First-principles data

formula & symmetry & case & method & remark & ΔE$_f$ [eV atom⁻¹] & experimental value \\
\hline
Sr$_2$ZrRuO$_6$ & P4/mmm, No. 123 & - & MACE-MPA-0 (machine-learned potential) & - & -2.63 & - \\
Al$_3$N$_2$P & P3m1, No. 156 & - & PET-OMat-S (machine-learned potential) & - & -0.90 & - \\
Sn3SiGe2C6 & Cm & - & PBE & - & 0.56 & - \\
lithium bismuthate (LiBiO$_3$) & R-3c, No. 167 & - & AM05 & - & -1.08 & - \\
Ga$_2$Al$_3$As$_3$Sb$_2$ & Cm, No. 8 & - & PBE & - & -0.29 & - \\
TaW$_6$ & C2/m, No. 12 & - & PBEsol & - & -0.06 & - \\
Hf3ZrO8 & P1 & - & r²SCAN & doubtful: it includes the strain energy of another functional's geometry & -3.90 & - \\
TiPdCdZn & Pmm2, No. 25 & - & PBEsol & - & -0.22 & - \\
orthorhombic Sr2Ge & Pnma & - & PBE+D3(BJ) & doubtful: it includes the strain energy of another functional's geometry & -0.69 & - \\
yttrium scandate (YScO$_3$) & R-3, No. 148 & - & MACE-MPA-0 (machine-learned potential) & - & -3.66 & - \\
SrMgO$_4$ & P2$_1$/c, No. 14 & - & LDA & doubtful: it includes the strain energy of another functional's geometry & -2.08 & - \\
Zn$_2$SeTe & P3m1, No. 156 & - & PBE+D3(BJ) & doubtful: it includes the strain energy of another functional's geometry & -0.47 & - \\
Ti$_4$S$_4$Te$_3$Se & P3m1, No. 156 & - & LDA & doubtful: it includes the strain energy of another functional's geometry & -1.28 & - \\
ZrSnS$_4$ & C2/m, No. 12 & sheet, 1 layer & rev-vdW-DF2 & - & -0.97 & - \\
Bi2Te3-type indium(III) telluride & - & sheet, 1 layer & SevenNet-l3i5 (machine-learned potential) & doubtful: it includes the strain energy of another functional's geometry & -0.25 & - \\
La$_3$Ag$_3$AuSn$_4$ & Cm, No. 8 & - & PBEsol & - & -0.68 & - \\
FeNiSi$_4$ & R-3m, No. 166 & - & PET-OMat-S (machine-learned potential) & - & -0.35 & - \\
β-germanium nitride & P6$_3$/m, No. 176 & - & r²SCAN & doubtful: it includes the strain energy of another functional's geometry & -0.17 & Ge3N4 (phase not stated): formation enthalpy = -65.3 kJ/mol (298 K) \\
AlB$_3$N$_4$ & P6$_3$mc, No. 186 & - & r²SCAN+rVV10 & doubtful: it includes the strain energy of another functional's geometry & -1.27 & - \\
AgGaBr$_4$ & C2/m, No. 12 & sheet, 1 layer & PBE+D3(BJ) & - & -0.72 & - \\
Y2SiGeO7 & Cm & - & TPSS & - & -3.00 & - \\
Ti$_2$Fe$_3$Ga & P6$_3$/mmc, No. 194 & - & PBEsol & doubtful: it includes the strain energy of another functional's geometry & -0.39 & - \\
Al$_2$PAs & Pmc2$_1$, No. 26 & - & PBE & - & -0.55 & - \\
Cd$_2$Hg$_2$ZnS$_5$ & Imm2, No. 44 & - & PBEsol & - & -0.47 & - \\